At the DFT (PBE) level, tetragonal Tb12Fe2Cd3 in No. 139 shows a lattice constant a of 9.699 Å and a lattice constant c of 9.917 Å. According to r2SCAN+rVV10, monoclinic C14H24N2NiO15P4 in No. 15 has a lattice constant a of 18.63 Å, a lattice constant b of 17.46 Å, a lattice constant c of 7.168 Å, a density of 1.943 g/cm³, a mean distance to the nearest neighbour of 1.171 Å and a β of the conventional cell of 109.5 °.